DFT results

Crystal & Space group & Case & Theory & Remark & Result \\
\hline
monoclinic ordered Mg₀.₂Zn₀.₈Te₀.₄Se₀.₆ & Cm & - & DD-r²SCANH & - & calculated bandgap energy 2.65 eV \\
tetragonal MgSc₂ZrN₄ & I4̄2m & - & PBE0 & - & volume 14.3 Å³ per atom \\
tetragonal Ca₂Au & I4/mmm & constrained to the Ca₂Rh lattice & r2SCAN & - & intrinsic resistivity at 300 K 10.2 μΩ cm \\
trigonal TaNb₂W₃C₃ & P3m1 & - & PBEsol & - & DOS within ~0.2 eV of EF 0.351 states/eV per atom; Voigt–Reuss–Hill shear modulus 164.5 GPa; Hill Young's modulus EH 414.5 GPa; C11 526.2 GPa; C12 139.7 GPa; C13 182.9 GPa \\
orthorhombic ordered TiW₀.₅Mo₀.₅SSe₃ & Pmm2 & (010) in-plane biaxial strain of -1% & v2-sregTM & - & DOS within ~0.4 eV of EF 0.532 states/eV per atom \\
hexagonal BaMgOPo & P6₃mc & (0001) in-plane biaxial strain of +1% & HISS+SOC & - & calculated lowest direct band-gap energy E_dir 2.106 eV; strain energy 1.535 meV per atom; average in-plane normal stress (+ tensile, − compressive) 0.852 GPa \\
trigonal Zr₄Si₂CN & P3̄m1 & constrained to the Ti₄Si₂CN lattice & r2SCAN & - & DOS within ~0.2 eV of EF 0.296 states/eV per atom \\
monoclinic BaSrZnTeO₆ & Cm & - & PBEsol & - & lattice parameter along the a axis 9.814 Å; b 5.678 Å; c-axis length 5.708 Å; density 6.587 g cm⁻³; mean nearest-neighbour (NN) spacing 2.095 Å; lattice angle β of the conventional cell 125.5 degrees \\
LN-type zinc metatitanate & - & ε_[11̄00] = -0.8%, uniaxial & r2SCAN & - & strain energy 0.491 meV per atom; tension-positive uniaxial stress -1.926 GPa \\
tetragonal Ni₂Cu₂Sn & I4mm & - & MACE-MPA-0 (machine-learned potential) & - & volume 13.4 Å³ per atom \\
tetragonal Ti₃Cu₂ & I4/mmm & constrained to the Zr₃Cu₂ lattice & HSE06 & without LO-TO splitting & highest phonon wavenumber at q = 0 (without LO–TO splitting) 182 cm^-1 \\
orthorhombic In₂BN₂P & Imm2 & - & MVS & - & average electron effective mass 0.15 m₀ \\